First-principles data

Compound; Symmetry; Case; Functional; Volume per atom [Å³ per atom]
tetragonal Ir5ZrHf4; P4/mmm, #123; -; PBEsol; 17.0
hexagonal Na2Cs4SbP; P-6m2, #187; -; N12; 42.4
tetragonal Bi2Sc2TeSe; P4mm, #99; +2% (100) biaxial strain; PET-OMAD-S (machine-learned potential); 25.8
FeNi4In5; P4/mmm; -; MACE-MPA-0 (machine-learned potential); 15.8